3C-silicon carbide in F-43m, vanadium-on-Si substitution, 3C polytype, 0 charge state, spin 1/2, roughly D2d symmetry; DD-PBE0 on HSE06 geometries; summed spin population Σρ(C): -0.05 electrons; summed spin population Σρ(Si): 0.07 electrons; summed spin population Σρ(V): 0.98 electrons